orthorhombic ScRhSi2 [Pnma, #62], crystal structure from r2SCAN, cell edges b, a, c in order of increasing length by r²SCAN -> average Fermi velocity 5.06 ×10⁵ m/s
cubic OsAl [Pm-3m, #221], Al_Os–V_Os defect complex by r²SCAN (remark: this method missed its lab check on diffusion in compounds; uses lower magnetic states in which it wasn't relaxed) -> migration energy ΔEm 2.95 eV, Ea of diffusion including the defect formation energy, stoichiometric compound at 300 °C 5.24 eV, activation energy for migration, measured from the lowest-lying metastable configuration on the path 2.78 eV
polar orthorhombic (Pca21) ZrO2 with Mg on 6.25% of the cation sites and compensating vacancies on 3.12% of the O sites, (111) film at 0% biaxial strain, one quasi-random Zr30Mg2O62 cell by HSE06 on r²SCAN+rVV10 geometries (remark: not checked against measurements) -> theoretical energy gap (counting any defect levels) 5.27 eV
Ca-substituted polar orthorhombic ZrO2 with Ca on 3.12% of cation sites and 1.56% of the O sites vacant to compensate it, unstressed, disorder represented by a single Zr31CaO63 quasirandom cell by GGA-PBEsol (remark: not checked against measurements) -> a-axis length 5.259 Å, unit-cell dimension along the b axis 5.055 Å, unit-cell parameter c 5.091 Å
the reaction CO2* → CO* + O* on Ru(0001) precovered with 11.8 O per nm², 1.02 nm² cell by optB88-vdW//rev-vdW-DF2 (remark: not checked against measurements) -> reaction energy with each species adsorbed separately -0.03 eV
hexagonal NbN [P-6m2, #187], Ru diffusing by the vacancy mechanism, substituting for Nb, as a complex with a vacant Nb site by r²SCAN (remark: not checked against measurements) -> binding energy of the solute–vacancy pair (positive values mean binding) 0.99 eV
Al at the coincidence interface of Cu(111) with β-Si3N4(0001), one solute atom per 0.50 nm², matched at 9:1 surface cells, rotated by 0°, Si3N4 strained by -0.3% and -0.3% by r²SCAN (remark: this method missed its lab check; an idealized interface, with no sites tried inside the Si3N4; may not be fully relaxed; the conductor would break within itself first; the fracture surfaces are metastable; includes a transfer of charge that parted faces wouldn't have) -> Rice-Wang strengthening energy per solute atom (positive = strengthening, negative = embrittling), solute remaining on the Si3N4 surface 0.13 eV, shift in the work of separation per unit interface area due to segregation, for cleavage leaving the solute on Si3N4 0.04 J/m2
atomic C adsorbed on Ir(111) by rev-vdW-DF2 (remark: this method missed its lab check) -> ΔEf [CH4(g)/H2(g) reference] 1.38 eV
F-43m phase of InAs with Se-for-As substitution at 6.25% of the As positions (doping level 1.1×10²¹ cm⁻³), regular array of uncharged dopant atoms, r2SCAN+rVV10-optimized cell of the undoped host, spin-orbit effects omitted by r²SCAN (remark: not checked against measurements) -> rigid-band Fermi level above the CBM of the pristine host at the same electron density 1.450 eV, DOS at the Fermi level in the rigid-band approximation (undoped host, same electron density) 5.3e+21 per eV per cm³
silicon-doped R3m InGaZnO4 with a dopant concentration of 1.4×10²¹ cm⁻³ (11.1% of the zinc sites), crystal with separate Ga and Zn layers, neutral dopants in a periodic supercell, undoped r2SCAN lattice parameters, without SOC by LAK on r²SCAN geometries (remark: not checked against measurements) -> free-electron density normalized to the dopant density (n/N_dop) 2
the transition state of the gas-phase protolysis MoO2Br2 + N2H4 → MoO2(NH2NH)Br + HBr, singlet path, step 1 of 2 by ωB97X-D3(BJ) -> imaginary-mode wavenumber (magnitude) 29 1/cm, bromine–hydrogen interatomic distance for the additional bond joining the reactants 2.13 Å, Mayer bond index of the additional Br–H bond joining the two reactants 0.25, overall charge on the first reactant's atoms by Hirshfeld (stockholder) partitioning -0.38 e
fluorinated (10-10) facet of wurtzite-phase ZnO carrying 11.9 F per square nanometre, reaction Zn(NH3)2* + 2 F* → Zn vacancy + ZnF2(NH3)2(g) at a top Zn atom (originally bonded to 4 F and 1 O), in-plane supercell area: 1.34 nm2 by r²SCAN+rVV10 (remark: not checked against measurements; the surface is metastable, as it has a lower form) -> E_des(etch product) 3.52 eV
tetragonal Na3Hg2 [P42/mnm, #136], r2SCAN lattice parameters and atomic positions by r²SCAN with spin–orbit coupling -> ballistic-limit conductance per cross-sectional area, current crossing the (001) plane 0.293 ×10¹⁵ S/m², ballistic-limit conductance per cross-sectional area, current crossing the (100) plane 0.190 ×10¹⁵ S/m², ballistic-limit conductance per cross-sectional area, current crossing the (110) plane 0.198 ×10¹⁵ S/m², ballistic-limit conductance per cross-sectional area, current crossing the (101) plane 0.266 ×10¹⁵ S/m², ballistic-limit conductance per cross-sectional area, current crossing the (111) plane 0.252 ×10¹⁵ S/m²
cubic Co [Fm-3m, #225], pair of oxygen interstitials, supercell of 108 sites, pair distance 3.66 Å, 1 shared host neighbour, each O with 6 neighbouring Co by r²SCAN (remark: not checked against measurements; r2SCAN overstates cobalt's moment) -> binding energy (positive for attraction) -0.212 eV
P substituting for Al at the coincidence interface of RuAl(110) with Ti-terminated TiN(111), one solute atom per 1.64 nm², matched at 13:21 surface cells, rotated by 11.3°, TiN strained by 1.7% and -1.2% by GGA-PBEsol (remark: not checked against measurements; an idealized interface, with no sites tried inside the TiN) -> segregation energy at the most stable site, relative to a substitutional site in bulk RuAl (negative = favorable segregation) -0.66 eV
adsorbed NH3 on amorphous HfO2 at an OH coverage of 6.7 groups per nm², adsorbed as the whole molecule, 0.84 per square nanometre by r²SCAN+rVV10 (remark: one small patch, and a learned potential made the glass) -> Q_Bader(adsorbate), net 0.07 e, vacuum-level change caused by the adsorbate -0.35 eV
vapor-phase conversion of CuCl into CuH2Cl via H2 oxidative addition by ωB97M-V//ωB97X-D3(BJ) (remark: this method missed its lab check on transition metals' reaction enthalpies; a species has a lower, rearranged form; a species is a high-lying triplet, not what would really form) -> enthalpy change of the reaction at 298 K 266.5 kJ mol⁻¹, molar Gibbs energy change on reaction at 100 °C and a pressure of 1 bar 295.8 kJ mol⁻¹, molar Gibbs energy change on reaction at 200 °C and a pressure of 1 bar 304.1 kJ mol⁻¹, molar Gibbs energy change on reaction at 300 °C and a pressure of 1 bar 312.5 kJ mol⁻¹, molar Gibbs energy change on reaction at 400 °C and a pressure of 1 bar 320.9 kJ mol⁻¹
a-SiO2 (4.1 OH/nm²), trimethylindium adsorbed, 1.45 nm² periodic slab, gas held at 10 Pa by transition-state theory on ωB97M-V//r²SCAN+rVV10 (remark: not checked against measurements; one patch of a glass that a learned potential made; the slab has a lower form) -> log10 of the equilibrium fractional coverage by the intact molecule at 250 °C, ignoring reactions -6.7
H interstitial near the nitrided SiO2/4H-SiC interface on the polar faces, 1.5 Å into the amorphous SiO2 from interface 1, the Si face, (0001), of 4H-SiC against nitrided SiO2, bonded to 1 C at charge +2, bonded to 1 C at charge -1 by HSE (remark: one site in one model; one charge is only metastable; includes a wider rearrangement of the stack; not converged with the cell's size; this method missed its lab check) -> (+2/+1) charge transition level above the VBM of 4H-SiC -0.42 eV, (+2/+1) level below EC of 4H-SiC 3.55 eV, Et − Ev (+2/+1), a-SiO2 2.13 eV, (+2/+1) charge transition level below the CBM of amorphous SiO2 5.34 eV
rock salt MgO, K_Mg, defect charge -1, concentration 1e20 cm⁻³, carrier-phonon scattering not included by HSE06 (partly with r²SCAN force constants) + T-matrix and Boltzmann transport (remark: the same calculation in r2SCAN missed its lab check on dopants that give free carriers) -> lattice thermal conductivity κL at room temperature in the mass-only approximation for defect scattering 51.6 W m⁻¹ K⁻¹
cubic Cu [Fm-3m, #225], cleavage along a (111) plane decorated with H interstitials, 6.03 H atoms/nm² (1 per 3 primitive surface cells), charge-neutral supercell, cleaved between atomic layers 2.06 Å apart by r²SCAN (remark: not checked against measurements) -> rigid ΔW_sep per H atom (doped minus pure crystal) -0.66 eV, peak tensile stress in unrelaxed cleavage 19.3 GPa, relative change in peak traction with respect to the pure crystal -12.8 %
TiBr4* + AlCl2* -> AlBrCl2* + TiBr3* on γ-TiAl(110) with Al termination by rev-vdW-DF2 (remark: this method puts whole depositions too far uphill) -> reaction energy with each species adsorbed separately 0.17 eV
clean NiAl(110) slab, Ga atom (in Cl2Ga; bonded to 2 Cl, and to 2 Ni of the surface) of reacted GaCl3 (split into Cl2Ga (on Al and Ni) and Cl (on Al and Ni)), θ = 1.08 nm⁻² by PBEsol ΔSCF on r²SCAN+rVV10 geometries (remark: its lab check passed, but had no case like this; its calibration, in a metal, may not carry over; other products may be lower) -> Ga 2p3/2 binding energy (referenced to the Fermi level, calibrated to one measured line) 1117.10 eV
Si-terminated (021) surface of C49-TiSi2 (indexed with a < c < b) with a layer of adsorbed C atoms, periodic surface cell of 1.36 square nanometres by optB88-vdW//rev-vdW-DF2 (remark: not checked against measurements; the surface itself rearranges; lies above a mixture of thinner and denser layers in rev-vdW-DF2) -> E_form per adsorbate (mean, 8.1 nm⁻², reference states CH4(g), H2(g)) 1.80 eV